Computed values

We ran LDA on orthorhombic Mo₃Al₅ (Cmmm, #65) (constrained to the Ta₃Al₅ lattice) and found that its calculated band gap is 0.00 eV.